Computed values

crystal, case, method, remark, result
the reaction Al(CH3)2F* → Al(CH3)F* + CH3* on Rh(100), -, harmonic transition-state theory on r2SCAN+rVV10//rev-vdW-DF2, "the same calculation in rev-vdW-DF2 missed its lab check on barriers; no saddle, as the path falls straight to the products; a reactant or product has no intact minimum", "log10 of the backward rate constant in s⁻¹ (300 °C, per site at unit coverages) 0.5"
"SiH3CH3* → CH3* + SiH3* on the (100) face of CoSi, Co/Si-terminated, with 1.9 Cp nm⁻² preadsorbed", slab cell with a surface area of 1.56 nm², harmonic transition-state theory on RPBE//rev-vdW-DF2, -, "log10 of the backward rate constant in s⁻¹ (300 °C, per site at unit coverages) 3.5; log10 of the reaction probability per collision from the gas (300 °C, if the layer doesn't block it) -11.4"
the reaction Ir(MeCp)(cod)* → Ir(cyclo[CCH2CH2CHCHCH2CH2CH])(MeCp)* + H* on Ir(111), "cod: 1,5-cyclooctadiene", harmonic transition-state theory on optB88-vdW//rev-vdW-DF2, "the same calculation in rev-vdW-DF2 missed its lab check on barriers; an adsorbate's ring lies on the surface, and has nearly left its metal; no saddle was found on the path", "log10 of the backward rate constant in s⁻¹ (300 °C, per site at unit coverages) -12.4"
the reaction HCHO* → HCO* + H* on Ru(0001) precovered with 1.3 dmpd per nm², "1.59 nm² cell, dmpd: 2,4-dimethylpentadienyl", harmonic transition-state theory on RPBE//rev-vdW-DF2, an adsorbed state may be short-lived, "log10 of the backward rate constant in s⁻¹ (300 °C, per site at unit coverages) 6.8"
SiH3CH3* → CH3* + SiH3* step on Si-terminated tetragonal-phase MoSi2(112) at an Cl pre-coverage of 8.1 nm⁻², slab cell with a surface area of 1.24 nm², harmonic transition-state theory on RPBE//rev-vdW-DF2, "the surface itself rearranges; the layer rearranges into a higher form than its reference, and a lower one may exist; the layer has a lower arrangement that the search missed; may include a further rebuilding of the surface", "log10 of the backward rate constant in s⁻¹ (300 °C, per site at unit coverages) -4.9"
reaction Cu(hfac)(cod)* → Cu(cyclo[CCH2CH2CHCHCH2CH2CH])(hfac)* + H* on Al-terminated θ-CuAl2(001), "cod: 1,5-cyclooctadiene, hfac: hexafluoroacetylacetonate", harmonic transition-state theory on r2SCAN+rVV10//rev-vdW-DF2, "the same calculation in rev-vdW-DF2 missed its lab check on barriers; the surface itself rearranges; a lower path, on which other bonds change too, may exist; it probably has a faster way to split", "log10 of the backward rate constant in s⁻¹ (300 °C, per site at unit coverages) -2.9"
reaction MoCpN* → Mo(Cp)* + N* on Mo(110), -, harmonic transition-state theory on rev-vdW-DF2, "this method missed its lab check on barriers; an adsorbate's ring lies on the surface, and has nearly left its metal", "log10 of the backward rate constant in s⁻¹ (300 °C, per site at unit coverages) 7.3"
"step SiH2Cl2* → SiH2Cl* + Cl* on Cl-precovered NiSi(111) (Ni/Si termination, 6.9 Cl nm⁻²)", slab cell with a surface area of 1.16 nm², harmonic transition-state theory on rev-vdW-DF2, "this method missed its lab check on clean surfaces' barriers; the layer rearranges into a higher form than its reference, and a lower one may exist", "log10 of the backward rate constant in s⁻¹ (300 °C, per site at unit coverages) 2.3"